Computed values

We ran HISS on magnesium azide (MgN6) (Fddd) (remark: doubtful: it relaxed to a cell whose proportions differ from the given one's by over 8%) and found that its volume is 19.3 Å³/atom.